DFT results

bixbyite In2O3 (Ia-3), Li on In's site, charge -2, C2 symmetry by HSE06 at r²SCAN's lattice => average Li–O bond length over 2 bonds to the defect Li 2.067 Å